{"formula": "ZrTa₆SiC₄", "sg": "P6̄m2, #187", "xc": "MACE-MPA-0 (machine-learned potential)", "C44 [GPa]": 50.24}
{"formula": "ReVS₄", "sg": "P6̄m2, #187", "case": "fixed WReS₄ cell", "xc": "DFT-LDA", "density of states N(E) averaged over approximately E_F ± 0.2 eV [states/eV per atom]": 0.912, "maximum site-projected spin moment [Bohr magnetons]": 0.000}